DFT results

Formula & Symmetry & Case & Functional & Remark & Result \\
\hline
4-atom rhenium nucleus on the surface of monolayer WSe2 & - & lowest-energy flat-lying configuration & r2SCAN+rVV10 & - & shortest intracluster Re–Re distance 2.28 Å; min. distance to a surface selenium atom 2.45 Å; total Bader charge of the cluster 0.62 e; cluster-projected net spin moment, Hirshfeld scheme 0.1 μ_B; adhesion energy from a single-point free-cluster reference at the supported geometry (positive if bound) 2.78 eV \\
YSi & Cmcm & Y on Si's site paired with one Si vacancy & PBEsol + transition-state theory with r2SCAN vibrations & the same calculation in r2SCAN missed its lab check on diffusion in compounds; a lower path may exist & log10 of the defect diffusion coefficient along the b axis in cm²/s at 300 °C -35.9 \\
(0001)-oriented WZ Al0.67Sc0.33N between two shorted SrIrO3(001) electrodes terminated by SrO planes & - & 8 cation planes thick, ordered alloy with zigzag chains of the rarer cation, cubic perovskite SrIrO3 strained to fit the film, single domain, polarity named as it started, planes counted from the interface that the polarization points away from & r2SCAN+rVV10 & not checked against measurements; the electrode is strained by up to 5.1%; the film didn't stay uniform, so its phase and any polarization are only the starting ones; an electrode reconstructed; an interface reacted & average cation charge from Bader analysis in cation layer 7 2.22 e; average cation charge from Bader analysis in cation layer 8 2.22 e \\
gas-phase dissociative electron attachment e⁻ + InMe2(CH2Ph) → InMe(CH2Ph) + CH3⁻ & - & - & r2SCAN-D4//ωB97X-D3(BJ) & not checked against measurements & minimum energy thermochemically required for the reaction at 0 K 2.46 eV \\
N_O defect in a-In-Ga-Zn-O with a cation ratio of In:Ga:Zn = 3:1:2 & - & at an O site originally bonded to Zn at 1.94 Å, Ga at 1.95 Å, Zn at 2.06 Å, In at 2.24 Å, Fermi level at the conduction band minimum, against ½N2 and ½O2 & HISS & a learned potential made the glass; not checked against measurements, and a related check on crystals missed; one site in one model; may include the glass's own relaxation & defect formation energy, q = +1 5.47 eV; defect formation energy, q = -1 3.13 eV \\
the reaction AlCl3* + ScCl3* → AlCl4* + ScCl2* on Al/Sc-terminated Al3Sc(111) & - & - & r2SCAN+rVV10//rev-vdW-DF2 & the same calculation in rev-vdW-DF2 missed its lab check; only an estimate, as no saddle converged; further bonds break past the saddle; the top lies below the separated reactants or products & E_act vs. separately adsorbed reactants 0.41 eV \\
α-cristobalite SiO2(101) with 4.9 Q³ silanols/nm² & - & surface O atom (bonded to H and Si, and to Al of the adsorbate; 0.3 Å below the adsorbate-free surface's top heavy atom) beside intact adsorbed AlH3(NEtMe2), adsorbate coverage of 0.61 per nm² & r2SCAN+rVV10 & - & O-H bond distance 0.97 Å; O-Si bond distance 1.65 Å; length of the O-Al bond to the adsorbed species 2.25 Å \\
reaction Rh(acac)(CO)2* → Rh(CH3C(O)CHC(CH2)O)(CO)2* + H* on Si-terminated MnP-type RhSi(011) (axes b < a < c) & - & acac: acetylacetonate & harmonic transition-state theory on RPBE//rev-vdW-DF2 & - & log10 of the forward rate coefficient in s⁻¹ at 200 °C 10.7; log10 of the forward rate coefficient in s⁻¹ at 300 °C 11.0; log10 of the forward rate coefficient in s⁻¹ at 400 °C 11.3; log10 k_b (s⁻¹ per site, unit coverages) at 300 °C 9.6; base-10 logarithm of the reactive sticking coefficient at 300 °C -0.2 \\
non-crystalline Y2Si2O7 & - & reaction Y-O + HF → Y-F + H-O of one molecule with one Y-O bond, at one 2.19 Å bond picked as typical, with the attacked Y bonded to 7 O, and the leaving O to 1 Si and 2 Y at angles of 97° and 123° to the bond, before the molecule comes & r2SCAN+rVV10 & a learned potential made the glass & Bader effective charge of the Y being attacked 2.23 e; Bader effective charge of the departing O atom -1.54 e \\
gas-phase dissociative ionization e⁻ + Pd(allyl)F → Pd(allyl)⁺ + F + 2 e⁻ & - & - & B2GP-PLYP-D3(BJ)//ωB97X-D3(BJ) & not checked against measurements & minimum energy thermochemically required for the reaction at 0 K 10.74 eV \\
Mo(PF3)6 adsorbed on Si-terminated Mo3Si(110) & - & - & detailed balance with unit sticking on r2SCAN+rVV10//rev-vdW-DF2 & the same calculation in rev-vdW-DF2 missed its lab check on binding energies & base-10 logarithm of the desorption rate constant in s⁻¹ at 200 °C 12.1; base-10 logarithm of the desorption rate constant in s⁻¹ at 300 °C 13.1; base-10 logarithm of the desorption rate constant in s⁻¹ at 400 °C 13.8 \\
SiCl2I2* → SiCl2I* + I* on the Si/Ti-terminated C54-TiSi2(131) surface (lattice parameters a < b < c) & - & - & harmonic transition-state theory on optB88-vdW//rev-vdW-DF2 & the same calculation in rev-vdW-DF2 missed its lab check on barriers; it probably has a faster way to split & log10 k_b (s⁻¹ per site, unit coverages) at 300 °C 0.1; base-10 logarithm of the reactive sticking coefficient at 300 °C 0.0 \\